Computed values

When the reaction SiH3CH3* → SiH2CH3* + H* on Ni/Si-terminated NiSi(111) precovered with 1.9 acac per nm² (1.54 nm² cell, acac: acetylacetonate) is calculated with harmonic transition-state theory on optB88-vdW//rev-vdW-DF2 (remark: the same calculation in rev-vdW-DF2 missed its lab check on clean surfaces' barriers), the log10 of the forward rate constant in s⁻¹ (200 °C) is 9.0, the log10 of the forward rate constant in s⁻¹ (300 °C) is 9.5, the log10 of the forward rate constant in s⁻¹ (400 °C) is 9.8, the log10 of the backward rate constant in s⁻¹ (300 °C, per site at unit coverages) is 2.8 and the log10 of the reaction probability per collision from the gas (300 °C, if the layer doesn't block it) is -1.7.
We ran harmonic transition-state theory on optB88-vdW//rev-vdW-DF2 on H₂O₂* → 2 OH* on O-precovered Mo(110) (10.7 O/nm²) (slab cell with a surface area of 1.12 nm²) (remark: the same calculation in rev-vdW-DF2 missed its lab check on clean surfaces' barriers; an adsorbed state may be short-lived; the layer has a lower arrangement that the search missed; no saddle, as the path falls straight to the products) and found that its log10 of the forward rate constant in s⁻¹ (200 °C) is 13.0, its log10 of the forward rate constant in s⁻¹ (300 °C) is 13.1 and its log10 of the forward rate constant in s⁻¹ (400 °C) is 13.1.
When the reaction Ru(cymene)(chd)* + O* → Ru(chd)* + cyclo[C(CH(CH3)2)CHCHC(CH3)(O)CHCH]* on Ru(10-11) (chd: 1,3-cyclohexadiene, cymene: p-cymene) is calculated with harmonic transition-state theory on RPBE//rev-vdW-DF2 (remark: the path may rise further; only an estimate, as no saddle converged), the log10 of the forward rate constant in s⁻¹ (200 °C, per site at unit coverages) is -0.8, the log10 of the forward rate constant in s⁻¹ (300 °C, per site at unit coverages) is 1.6 and the log10 of the forward rate constant in s⁻¹ (400 °C, per site at unit coverages) is 3.3.
We ran harmonic transition-state theory on optB88-vdW//rev-vdW-DF2 on Ir(hfac)(CO)₂* → Ir(hfac)(CO)* + CO* on Ir(111) at 5.0 O per nm² precoverage (1.61 nm² cell, hfac: hexafluoroacetylacetonate) (remark: the same calculation in rev-vdW-DF2 missed its lab check on clean surfaces' barriers; may be too fast, as any rise to the separated fragments isn't counted) and found that its log10 of the forward rate constant in s⁻¹ (200 °C) is 8.5, its log10 of the forward rate constant in s⁻¹ (300 °C) is 9.3, its log10 of the forward rate constant in s⁻¹ (400 °C) is 9.8 and its log10 of the reaction probability per collision from the gas (300 °C, if the layer doesn't block it) is 0.0.
When Al(CH₃)BrCl* → Al(CH₃)Br* + Cl* on the Al-terminated D0₂₃ ZrAl₃(110) surface is calculated with harmonic transition-state theory on optB88-vdW//rev-vdW-DF2 (remark: the same calculation in rev-vdW-DF2 missed its lab check on barriers), the log10 of the forward rate constant in s⁻¹ (200 °C) is 10.9, the log10 of the forward rate constant in s⁻¹ (300 °C) is 11.2, the log10 of the forward rate constant in s⁻¹ (400 °C) is 11.4, the log10 of the backward rate constant in s⁻¹ (300 °C, per site at unit coverages) is 11.2 and the log10 of the reaction probability per collision from the gas (300 °C) is 0.0.
When the reaction AlH2(acac)* → AlH(acac)* + H* on Al/Cu-terminated η2-CuAl(001) (axes b < c < a) (acac: acetylacetonate) is calculated with harmonic transition-state theory on r2SCAN+rVV10//rev-vdW-DF2 (remark: the same calculation in rev-vdW-DF2 missed its lab check on barriers), the log10 of the forward rate constant in s⁻¹ (200 °C) is 6.5, the log10 of the forward rate constant in s⁻¹ (300 °C) is 7.7, the log10 of the forward rate constant in s⁻¹ (400 °C) is 8.6, the log10 of the backward rate constant in s⁻¹ (300 °C, per site at unit coverages) is 8.3 and the log10 of the reaction probability per collision from the gas (300 °C) is 0.0.
We ran harmonic transition-state theory on RPBE//rev-vdW-DF2 on SiH₃CH₃* → SiH₂CH₃* + H* over Si-terminated CoSi₂(111) in the presence of 6.3 CH₂CHCH₂ per nm² (slab cell with a surface area of 1.12 nm²) (remark: the surface itself rearranges; the search may have missed a lower arrangement of the layer; no saddle was found on the path; the reactant is unbound in this method, so this means little) and found that its log10 of the forward rate constant in s⁻¹ (200 °C) is -16.9, its log10 of the forward rate constant in s⁻¹ (300 °C) is -11.9 and its log10 of the forward rate constant in s⁻¹ (400 °C) is -8.4.
When the reaction Hf(N(CH3)2)3(NH2)* + H* → Hf(N(CH3)2)2(NH2)* + HN(CH3)2* on Hf/N-terminated HfN(100) is calculated with harmonic transition-state theory on optB88-vdW//rev-vdW-DF2 (remark: the same calculation in rev-vdW-DF2 missed its lab check on barriers; a much lower path may exist), the log10 of the forward rate constant in s⁻¹ (200 °C, per site at unit coverages) is -13.7, the log10 of the forward rate constant in s⁻¹ (300 °C, per site at unit coverages) is -9.0, the log10 of the forward rate constant in s⁻¹ (400 °C, per site at unit coverages) is -5.7 and the log10 of the backward rate constant in s⁻¹ (300 °C, per site at unit coverages) is 3.1.
We ran harmonic transition-state theory on r2SCAN+rVV10//rev-vdW-DF2 on the reaction Mo((CH3)3CN)2(N(CH3)2)2* → Mo((CH3)3CN)2(CH3NCH2)(N(CH3)2)* + H* on Si-terminated tetragonal MoSi2(112) precovered with 4.8 H per nm² (slab cell with a surface area of 1.65 nm²) (remark: the same calculation in rev-vdW-DF2 missed its lab check on clean surfaces' barriers; the barrier may be far too high, as the path may not begin at the reactant's lowest pose; the surface itself rearranges; the layer rearranges into a higher form than its reference, and a lower one may exist; may be too fast, as any rise to the separated fragments isn't counted) and found that its log10 of the forward rate constant in s⁻¹ (200 °C) is 0.9, its log10 of the forward rate constant in s⁻¹ (300 °C) is 2.8, its log10 of the forward rate constant in s⁻¹ (400 °C) is 4.1 and its log10 of the reaction probability per collision from the gas (300 °C, if the layer doesn't block it) is 0.0.
When the reaction Al(CH3)3* → Al(CH3)2* + CH3* on Al-terminated γ-TiAl(110) precovered with 3.7 CH3CH(CH3)O per nm² (slab cell with a surface area of 1.37 nm²) is calculated with harmonic transition-state theory on RPBE//rev-vdW-DF2 (remark: an adsorbed state may be short-lived; it may split as it lands; the layer rearranges into a higher form than its reference, and a lower one may exist; the search may have missed a lower arrangement of the layer; the barrier may be far too high, as the top wasn't joined to the reactant; no saddle, as the path falls straight to the products; the reactant is unbound in this method, so this means little), the log10 of the forward rate constant in s⁻¹ (200 °C) is -9.1, the log10 of the forward rate constant in s⁻¹ (300 °C) is -5.9 and the log10 of the forward rate constant in s⁻¹ (400 °C) is -3.6.
We ran harmonic transition-state theory on optB88-vdW//rev-vdW-DF2 on the Rh(acac)3* → Rh(acac)2* + acac* step on rhodium (211) bearing 5.6 adsorbed NH per nm² (1.78 nm² cell, acac: acetylacetonate) (remark: the same calculation in rev-vdW-DF2 missed its lab check on clean surfaces' barriers; DFT didn't follow the whole path; may be too fast, as any rise to the separated fragments isn't counted) and found that its log10 of the forward rate constant in s⁻¹ (200 °C) is -1.7, its log10 of the forward rate constant in s⁻¹ (300 °C) is 0.6 and its log10 of the forward rate constant in s⁻¹ (400 °C) is 2.3.
We ran harmonic transition-state theory on RPBE//rev-vdW-DF2 on the elementary step TiF₄* → TiF₃* + F* on the Al termination of Al₃Ti(110) at 17.1 nm⁻² H precoverage (slab cell with a surface area of 1.4 nm²) (remark: the layer rearranges into a higher form than its reference, and a lower one may exist; the search may have missed a lower arrangement of the layer; may be too fast, as any rise to the separated fragments isn't counted) and found that its log10 of the forward rate constant in s⁻¹ (200 °C) is 0.3, its log10 of the forward rate constant in s⁻¹ (300 °C) is 2.2, its log10 of the forward rate constant in s⁻¹ (400 °C) is 3.5 and its log10 of the reaction probability per collision from the gas (300 °C, if the layer doesn't block it) is -11.0.
When the reaction Me-amd* → CH3NC(CH3)NCH2* + H* on Cu(111) (Me-amd: N,N'-dimethylacetamidinate) is calculated with harmonic transition-state theory on RPBE//rev-vdW-DF2, the log10 of the forward rate constant in s⁻¹ (200 °C) is -0.5, the log10 of the forward rate constant in s⁻¹ (300 °C) is 1.8, the log10 of the forward rate constant in s⁻¹ (400 °C) is 3.4 and the log10 of the backward rate constant in s⁻¹ (300 °C, per site at unit coverages) is 8.5.
We ran harmonic transition-state theory on optB88-vdW//rev-vdW-DF2 on SiH₂I₂* → SiH₂I* + I* over Si-terminated TaSi₂(10-12) in the presence of 3.9 N(CH₃)₂ per nm² (slab cell with a surface area of 1.53 nm²) (remark: the same calculation in rev-vdW-DF2 missed its lab check on clean surfaces' barriers; an adsorbed state may be short-lived; it may split as it lands; the layer rearranges into a higher form than its reference, and a lower one may exist; only an estimate, as no saddle converged) and found that its log10 of the forward rate constant in s⁻¹ (200 °C) is 2.6, its log10 of the forward rate constant in s⁻¹ (300 °C) is 4.2 and its log10 of the forward rate constant in s⁻¹ (400 °C) is 5.4.
When the reaction Ni(iPr-amd)2* → Ni(CH₃CH(CH₂)NC(CH₃)NCH(CH₃)CH₃)(iPr-amd)* + H* on Al/Ni-terminated NiAl(110) precovered with 1.8 CH₃CH(CH₂)CH₃ per nm² (1.64 nm² cell, iPr-amd: N,N'-diisopropylacetamidinate) is calculated with harmonic transition-state theory on r2SCAN+rVV10//rev-vdW-DF2 (remark: the same calculation in rev-vdW-DF2 missed its lab check on clean surfaces' barriers; may be too fast, as any rise to the separated fragments isn't counted), the log10 of the forward rate constant in s⁻¹ (200 °C) is 4.1, the log10 of the forward rate constant in s⁻¹ (300 °C) is 5.7 and the log10 of the forward rate constant in s⁻¹ (400 °C) is 6.7.
We ran harmonic transition-state theory on RPBE//rev-vdW-DF2 on the reaction Al(N(CH3)2)(EtCp)* → Al(N(CH3)2)* + (EtCp)* on Al-terminated Ni2Al3(10-11) and found that its log10 of the forward rate constant in s⁻¹ (200 °C) is 6.5, its log10 of the forward rate constant in s⁻¹ (300 °C) is 7.6, its log10 of the forward rate constant in s⁻¹ (400 °C) is 8.4 and its log10 of the backward rate constant in s⁻¹ (300 °C, per site at unit coverages) is 5.5.
When the reaction CuI* + H* → Cu* + HI* on Al-terminated θ-CuAl2(001) precovered with 19.2 H per nm² (1.46 nm² cell) is calculated with harmonic transition-state theory on optB88-vdW//rev-vdW-DF2 (remark: the same calculation in rev-vdW-DF2 missed its lab check on clean surfaces' barriers; the layer rearranges into a higher form than its reference, and a lower one may exist; the path's real top is probably higher; only an estimate, as no saddle converged), the log10 of the forward rate constant in s⁻¹ (200 °C, per site at unit coverages) is -6.5, the log10 of the forward rate constant in s⁻¹ (300 °C, per site at unit coverages) is -3.2 and the log10 of the forward rate constant in s⁻¹ (400 °C, per site at unit coverages) is -0.9.
When CH₃CH₂I* dissociation to CH₃CHI* + H* at the (111) surface of nickel is calculated with harmonic transition-state theory on RPBE//rev-vdW-DF2 (remark: the path may rise further; only an estimate, as no saddle converged; a reactant or product has no intact minimum; further bonds break past the saddle), the log10 of the forward rate constant in s⁻¹ (200 °C) is 6.5, the log10 of the forward rate constant in s⁻¹ (300 °C) is 7.4, the log10 of the forward rate constant in s⁻¹ (400 °C) is 8.0 and the log10 of the reaction probability per collision from the gas (300 °C) is -7.7.
When the dissociation of adsorbed CHNH₂ to adsorbed NH₂ and CH on Sc/Si-terminated ScSi(010) (c < a < b setting) is calculated with harmonic transition-state theory on rev-vdW-DF2 (remark: this method missed its lab check on barriers), the log10 of the forward rate constant in s⁻¹ (200 °C) is 7.9, the log10 of the forward rate constant in s⁻¹ (300 °C) is 8.9, the log10 of the forward rate constant in s⁻¹ (400 °C) is 9.6 and the log10 of the backward rate constant in s⁻¹ (300 °C, per site at unit coverages) is -4.8.
When the surface step H₂* + F* → HF* + H* on the mixed Al/Rh-terminated RhAl(110) surface carrying 9.9 preadsorbed F per nm² (slab cell with a surface area of 1.01 nm²) is calculated with harmonic transition-state theory on RPBE//rev-vdW-DF2 (remark: the surface itself rearranges; it may split as it lands; the layer rearranges into a lower form than its reference; the layer has a lower arrangement that the search missed; the barrier may be too high, as the path starts above the reactants' lowest state; the search may have missed a lower arrangement of the layer; may include a further rebuilding of the surface; only an estimate, as no saddle converged), the log10 of the forward rate constant in s⁻¹ (200 °C, per site at unit coverages) is 3.6, the log10 of the forward rate constant in s⁻¹ (300 °C, per site at unit coverages) is 5.2 and the log10 of the forward rate constant in s⁻¹ (400 °C, per site at unit coverages) is 6.4.
When scission of surface-bound W(C₆H₆)₂ into surface-bound W(C₆H₆) and C₆H₆ on W(110) is calculated with harmonic transition-state theory on rev-vdW-DF2 (remark: this method missed its lab check on barriers; the path may rise further; only an estimate, as no saddle converged), the log10 of the forward rate constant in s⁻¹ (200 °C) is 2.4, the log10 of the forward rate constant in s⁻¹ (300 °C) is 4.0, the log10 of the forward rate constant in s⁻¹ (400 °C) is 5.1 and the log10 of the reaction probability per collision from the gas (300 °C) is 0.0.
We ran harmonic transition-state theory on RPBE//rev-vdW-DF2 on the reaction Ru(Me-amd)2(CO)2* → Ru(Me-amd)2(CO)* + CO* on Al-terminated RuAl(100) precovered with 1.9 Me-amd per nm² (1.61 nm² cell, Me-amd: N,N'-dimethylacetamidinate) (remark: DFT didn't follow the whole path; may be too fast, as any rise to the separated fragments isn't counted; the reactant is unbound in this method, so this means little) and found that its log10 of the forward rate constant in s⁻¹ (200 °C) is 1.2, its log10 of the forward rate constant in s⁻¹ (300 °C) is 3.3 and its log10 of the forward rate constant in s⁻¹ (400 °C) is 4.8.
We ran harmonic transition-state theory on rev-vdW-DF2 on the reaction Mo(cyclo[CCHCHCHCH])(Cp)* → Mo(Cp)* + cyclo[CCHCHCHCH]* on Mo/N-terminated β-Mo2N(001) (remark: this method missed its lab check on barriers; an adsorbate's ring lies on the surface, and has nearly left its metal; the saddle has no imaginary mode on a rigid slab; the barrier may be too low, as DFT didn't follow the whole path; the barrier may be far too high, as the path may not begin at the reactant's lowest pose) and found that its log10 of the forward rate constant in s⁻¹ (200 °C) is -0.9, its log10 of the forward rate constant in s⁻¹ (300 °C) is 1.7 and its log10 of the forward rate constant in s⁻¹ (400 °C) is 3.5.
We ran harmonic transition-state theory on rev-vdW-DF2 on the reaction Ru(CO)4* → Ru(CO)3* + CO* on Ru/Si-terminated CsCl-type RuSi(110) precovered with 3.1 N(CH3)2 per nm² (0.97 nm² cell) (remark: this method missed its lab check on clean surfaces' barriers; the surface itself rearranges; may be too fast, as any rise to the separated fragments isn't counted) and found that its log10 of the forward rate constant in s⁻¹ (200 °C) is 2.7, its log10 of the forward rate constant in s⁻¹ (300 °C) is 4.4, its log10 of the forward rate constant in s⁻¹ (400 °C) is 5.6 and its log10 of the reaction probability per collision from the gas (300 °C, if the layer doesn't block it) is 0.0.